Calculated properties

r2SCAN+rVV10 gives Cs4FeO2I2 (Immm) a maximum magnetic moment on an individual atom of 2.80 Bohr magnetons, a μ_0M_s of 0.00 T and an E(lowest non-FM order) − E(FM) of -339 meV per magnetic atom.
r2SCAN+D4 gives ScNbI6 (P2/m) a maximum magnetic moment on an individual atom of 0.66 Bohr magnetons, a μ_0M_s of 0.00 T and an E(lowest non-FM order) − E(FM) of -1 meV per magnetic atom.